Calculated properties

Calculations on rocksalt rubidium iodide with the study of doping limits (r²SCAN+rVV10, against HSE06's band edges) yield an n-type pinning energy below the CBM of -0.57 eV and a Fermi-level limit for hole doping, measured upward from the top of the valence band of 0.02 eV. Calculations on the radium calcium oxide RaCa₂O₃ (space group P3̄m1, No. 164) with the study of doping limits (r²SCAN, against HSE06's band edges) yield an n-type pinning energy below the CBM of 0.34 eV and a Fermi-level limit for hole doping, measured upward from the top of the valence band of 0.48 eV. With the study of doping limits (r²SCAN, against HSE06's band edges), we obtain for the zinc indium aluminum telluride ZnInAlTe₄ (space group I4̄, No. 82) an n-type pinning energy below the CBM of 0.36 eV, a Fermi-level limit for hole doping, measured upward from the top of the valence band of 0.61 eV and a max(n-type doping limit below CBM, p-type doping limit above VBM) of 0.61 eV. Calculations on Pb2La2O7 (space group Fd-3m) with the study of doping limits (r²SCAN, against HSE06's band edges) yield an n-type pinning energy below the CBM of -0.14 eV and a Fermi-level limit for hole doping, measured upward from the top of the valence band of 0.99 eV. Calculations on Y2MgSe4 (space group Fd-3m) with the study of doping limits (r²SCAN+rVV10, against HSE06's band edges) yield an n-type pinning energy below the CBM of -0.64 eV and a Fermi-level limit for hole doping, measured upward from the top of the valence band of 0.48 eV. With the study of doping limits (r²SCAN+rVV10, against HSE06's band edges), we obtain for K3I2Br (space group P-3m1) an n-type pinning energy below the CBM of -0.46 eV. With the study of doping limits (r²SCAN+rVV10, against HSE06's band edges), we obtain for trigonal GeSb4Te7 (space group P-3m1) an n-type pinning energy below the CBM of 0.534 eV and a Fermi-level limit for hole doping, measured upward from the top of the valence band of -0.08 eV. With the study of doping limits (r²SCAN+rVV10, against HSE06's band edges), we obtain for Ag₂HgGeSe₂S₂ (space group C2, No. 5) an n-type pinning energy below the CBM of 0.12 eV and a Fermi-level limit for hole doping, measured upward from the top of the valence band of 0.36 eV. Calculations on the barium dysprosium bismuth oxide Ba₂DyBiO₆ (space group C2/m, No. 12) with the study of doping limits (r²SCAN, against HSE06's band edges) yield an n-type pinning energy below the CBM of 0.44 eV and a Fermi-level limit for hole doping, measured upward from the top of the valence band of 1.15 eV. Calculations on Cu₂InBSe₄ (space group I4̄, No. 82) with the study of doping limits (r²SCAN+rVV10, against HSE06's band edges) yield an n-type pinning energy below the CBM of 1.11 eV and a Fermi-level limit for hole doping, measured upward from the top of the valence band of -0.29 eV. Calculations on AgCd2AlSe4 (space group I-42m) with the study of doping limits (r²SCAN, against HSE06's band edges) yield an n-type pinning energy below the CBM of 0.22 eV, a Fermi-level limit for hole doping, measured upward from the top of the valence band of 0.55 eV and a min(n-type doping limit below CBM, p-type doping limit above VBM) of 0.22 eV. With the study of doping limits (r²SCAN, against HSE06's band edges), we obtain for Li2MgCdAs2 (space group P-4m2) an n-type pinning energy below the CBM of 0.37 eV and a Fermi-level limit for hole doping, measured upward from the top of the valence band of -0.08 eV. Calculations on orthorhombic calcium titanium trioxide with the study of doping limits (r²SCAN, against HSE06's band edges) yield an n-type pinning energy below the CBM of -1.00 eV, a Fermi-level limit for hole doping, measured upward from the top of the valence band of 1.29 eV and a min(n-type doping limit below CBM, p-type doping limit above VBM) of -1.00 eV. Calculations on MgHgSi₂P₄ (space group I4̄, No. 82) with the study of doping limits (r²SCAN+rVV10, against HSE06's band edges) yield an n-type pinning energy below the CBM of 0.19 eV, a Fermi-level limit for hole doping, measured upward from the top of the valence band of 0.55 eV and a max(n-type doping limit below CBM, p-type doping limit above VBM) of 0.55 eV. Calculations on Ga₄GeSb₂Te (space group I4̄2m, No. 121) with the study of doping limits (r²SCAN+rVV10, against HSE06's band edges) yield an n-type pinning energy below the CBM of 0.57 eV, a Fermi-level limit for hole doping, measured upward from the top of the valence band of -0.05 eV and a min(n-type doping limit below CBM, p-type doping limit above VBM) of -0.05 eV. With the study of doping limits (r²SCAN, against HSE06's band edges), we obtain for Zn5TeSe4 (space group I-4m2) an n-type pinning energy below the CBM of -0.06 eV, a Fermi-level limit for hole doping, measured upward from the top of the valence band of -0.45 eV and a min(n-type doping limit below CBM, p-type doping limit above VBM) of -0.45 eV. With the study of doping limits (r²SCAN, against HSE06's band edges), we obtain for Cu₂ZnGeSeS₃ (space group Cm, No. 8) an n-type pinning energy below the CBM of 0.74 eV and a Fermi-level limit for hole doping, measured upward from the top of the valence band of 0.13 eV. Calculations on Cu2BeGeTe4 (space group I-4) with the study of doping limits (r²SCAN+rVV10, against HSE06's band edges) yield an n-type pinning energy below the CBM of 0.23 eV, a Fermi-level limit for hole doping, measured upward from the top of the valence band of -0.18 eV and a min(n-type doping limit below CBM, p-type doping limit above VBM) of -0.18 eV. Calculations on the barium indium antimonide BaIn₂Sb₄ (space group Pnma, No. 62) with the study of doping limits (r²SCAN+rVV10, against HSE06's band edges) yield an n-type pinning energy below the CBM of -0.09 eV and a Fermi-level limit for hole doping, measured upward from the top of the valence band of -0.36 eV. Calculations on Cd2Sn2SbP3 (space group C2) with the study of doping limits (r²SCAN, against HSE06's band edges) yield an n-type pinning energy below the CBM of -0.40 eV and a Fermi-level limit for hole doping, measured upward from the top of the valence band of 0.05 eV. With the study of doping limits (r²SCAN, against HSE06's band edges), we obtain for the tin iridium selenide SnIrSe (space group P2₁/c, No. 14) an n-type pinning energy below the CBM of -0.55 eV, a Fermi-level limit for hole doping, measured upward from the top of the valence band of -0.33 eV and a min(n-type doping limit below CBM, p-type doping limit above VBM) of -0.55 eV. With the study of doping limits (r²SCAN+rVV10, against HSE06's band edges), we obtain for the lithium copper indium selenide LiCuIn₂Se₄ (space group I4̄, No. 82) an n-type pinning energy below the CBM of 0.18 eV, a Fermi-level limit for hole doping, measured upward from the top of the valence band of 0.21 eV and a min(n-type doping limit below CBM, p-type doping limit above VBM) of 0.18 eV. With the study of doping limits (r²SCAN, against HSE06's band edges), we obtain for gallium monophosphide an n-type pinning energy below the CBM of -0.14 eV and a Fermi-level limit for hole doping, measured upward from the top of the valence band of -0.82 eV. With the study of doping limits (r²SCAN, against HSE06's band edges), we obtain for Hg₂TeO₅ (space group Pna2₁, No. 33) an n-type pinning energy below the CBM of -0.87 eV, a Fermi-level limit for hole doping, measured upward from the top of the valence band of 1.45 eV and a min(n-type doping limit below CBM, p-type doping limit above VBM) of -0.87 eV. Calculations on FeSi-type OsSi (space group P213) with the study of doping limits (r²SCAN, against HSE06's band edges) yield an n-type pinning energy below the CBM of 0.36 eV and a Fermi-level limit for hole doping, measured upward from the top of the valence band of -0.86 eV. With the study of doping limits (r²SCAN+rVV10, against HSE06's band edges), we obtain for CdZnGe₂As₄ (space group I4̄, No. 82) an n-type pinning energy below the CBM of -0.15 eV, a Fermi-level limit for hole doping, measured upward from the top of the valence band of -0.11 eV and a min(n-type doping limit below CBM, p-type doping limit above VBM) of -0.15 eV. Calculations on samarium orthovanadate (space group I4₁/a, No. 88) with the study of doping limits (r²SCAN, against HSE06's band edges) yield an n-type pinning energy below the CBM of -0.30 eV and a Fermi-level limit for hole doping, measured upward from the top of the valence band of 1.28 eV. Calculations on the lanthanum copper selenide LaCuSe₂ (space group P2₁/c, No. 14) with the study of doping limits (r²SCAN+rVV10, against HSE06's band edges) yield an n-type pinning energy below the CBM of 0.91 eV, a Fermi-level limit for hole doping, measured upward from the top of the valence band of -0.02 eV and a min(n-type doping limit below CBM, p-type doping limit above VBM) of -0.02 eV. Calculations on Cu₂Ga₂Te₃S (space group C2, No. 5) with the study of doping limits (r²SCAN, against HSE06's band edges) yield an n-type pinning energy below the CBM of 0.59 eV and a Fermi-level limit for hole doping, measured upward from the top of the valence band of -0.28 eV. Calculations on the barium gallium nitride Ba₃GaN₃ (space group P6₃/m, No. 176) with the study of doping limits (r²SCAN, against HSE06's band edges) yield an n-type pinning energy below the CBM of -0.851 eV and a Fermi-level limit for hole doping, measured upward from the top of the valence band of 1.03 eV. With the study of doping limits (r²SCAN, against HSE06's band edges), we obtain for strontium titanium trioxide (space group R3c, No. 161) an n-type pinning energy below the CBM of -1.09 eV and a Fermi-level limit for hole doping, measured upward from the top of the valence band of 1.14 eV. Calculations on RbCu2TaTe4 (space group Ama2) with the study of doping limits (r²SCAN+rVV10, against HSE06's band edges) yield an n-type pinning energy below the CBM of 0.35 eV and a Fermi-level limit for hole doping, measured upward from the top of the valence band of -0.31 eV.